Simulation summary

Au₃AgO₂ (R3̄m), +1.5% biaxial strain parallel to (0001) by TPSS -> CBM effective mass 0.85 m₀
alpha-quartz SiO₂, +0.75% biaxial strain parallel to (112̄0) by PBE+D3(BJ) -> CBM effective mass 0.50 m₀ [measured: SiO2 (amorphous): electron mass 0.5 m_e (film, tunnelling effective mass, thermally grown thin oxide, Fowler-Nordheim tunnelling)]
MgCd2Zn3O6 (Cm), +2.4% biaxial strain in the (100) plane by PBEsol -> CBM effective mass 0.12 m₀
Zn₅SSe₄ (R3m) by r²SCAN -> CBM effective mass 0.15 m₀
ZnHgPb₆Se₈ (P2/m), -2.4% biaxial strain parallel to (001) by PBE -> CBM effective mass 0.19 m₀
Pb2WMoO8 (I-4), +1.5% biaxial strain in the (100) plane by PBE (remark: doubtful) -> CBM effective mass 1.20 m₀
SnZnO₃ (R3c), +3% biaxial strain parallel to (0001) by PBE -> CBM effective mass 0.15 m₀
Cu4ICl3 (P-43m) by GLLB-SC -> CBM effective mass 0.27 m₀
hexagonal BN, uniaxial ε_[112̄0] = -3%, ε⊥ = 0 by r²SCAN -> CBM effective mass 0.55 m₀
MoW₂O₉ (P3̄m1), +2.4% biaxial strain in (112̄0), no Poisson relaxation by r²SCAN (remark: doubtful) -> CBM effective mass 0.25 m₀
HfZrGe2O8 (I-4), -1.5% uniaxial strain along [110], other dimensions held by PBE (remark: doubtful) -> CBM effective mass 0.81 m₀
Ga₂InAlO₆ (P3̄m1) by PBEsol+D3 -> CBM effective mass 0.24 m₀
TiZrBa₂O₆ (Pmm2), -2% biaxial strain parallel to (001) by PBEsol -> CBM effective mass 0.68 m₀
WSeTe (P-6m2), +1.5% biaxial strain in the (0001) plane by r2SCAN+D3(BJ) -> CBM effective mass 0.42 m₀
KLaSn2O6 (P4/mmm) by r2SCAN+D3(BJ) -> CBM effective mass 0.22 m₀
PbBi₂ZnO₆ (R3) by PBEsol -> CBM effective mass 2.54 m₀